rev-vdW-DF2 predicts that OH on the bare tungsten (110) surface (coverage 0.88 per nm², intact) has a shortest bond from adsorbate O to surface W of 2.13 Å.